DFT results

Formula, Symmetry, Functional, Remark, Result
RbLaO2, R-3m, "an independent-particle absorption spectrum (r2SCAN, shifted to G0W0's gap)", on G0W0's gap, Abbe number 42.6; limiting solar efficiency of a film 500 nm thick 0.0 %; absorption coefficient at 315 nm 0.00 per μm; birefringence at 315 nm 0.101; refractive index at 315 nm 1.93
orthorhombic SrAlHO2, "Ima2, No. 46", r2SCANh, -, theoretical least direct gap 4.15 eV; density 4.47 g/cm³
ZrVO3(PO4), P-3, GGA-PBEsol, -, "electronic permittivity 3.37; lowest optical vibration at Γ 31 cm⁻¹; highest vibration at Γ, with the longitudinal shift 1150 cm⁻¹; largest principal Born charge of Zr 7.79 e; largest principal refractive index 1.84"
Li2LaIn, P63/mmc, r²SCAN, -, formation energy -0.29 eV/atom